DFT results

Cl$_{3}$CsGa in P-1 was studied in SevenNet-l3i5 (machine-learned potential), where its volume equals 38.5 Å³ per atom. Within MACE-MPA-0 (machine-learned potential), Co$_{5}$Ir$_{3}$Rh in Imm2 is found to have a volume of 12.7 Å³ per atom. Within DFT-LDA, MgAl2GeN4 in Amm2 is found to have a volume of 10.9 Å³ per atom. Within DFT (PBEsol), LaY5Sn3N2 in Imm2 is found to have a volume of 24.9 Å³ per atom. Within SevenNet-l3i5 (machine-learned potential), Ti4VN4 in I4/m is found to have a volume of 10.4 Å³ per atom. BiInPd$_{2}$Sn in C2/m was studied in optB88-vdW, where its volume equals 23.8 Å³ per atom. AlGa$_{3}$Hf$_{3}$Tl$_{5}$ in F222 was studied in r2SCAN meta-GGA, where its volume equals 20.7 Å³ per atom. Ag$_{2}$Au$_{5}$Pd$_{2}$ in C2/m was studied in DFT (PBEsol), where its volume equals 16.3 Å³ per atom. AlO$_{3}$Si in P-31m was studied in DFT (PBEsol), where its volume equals 10.8 Å³ per atom. Within DFT (PBEsol), FeGa$_{7}$N in I4mm is found to have a volume of 15.4 Å³ per atom. BiSn$_{2}$Zn in R3m was studied in DFT (PBEsol), where its volume equals 26.4 Å³ per atom. Within r2SCAN meta-GGA, Cu$_{3}$Ni$_{4}$ in I4/mmm is found to have a volume of 10.9 Å³ per atom. V3Ni2Ir in C2/m was studied in DFT (PBEsol), where its volume equals 12.1 Å³ per atom. Within BEEF-vdW, Al$_{4}$Ir$_{2}$Rh in P2/m is found to have a volume of 15.1 Å³ per atom. Within r2SCAN meta-GGA, IrLa$_{3}$Pt in C2/m is found to have a volume of 31.1 Å³ per atom. ordered Hf$_{0.75}$Zr$_{1.25}$O in Imm2 was studied in HSE06 hybrid DFT, where its volume equals 15.7 Å³ per atom.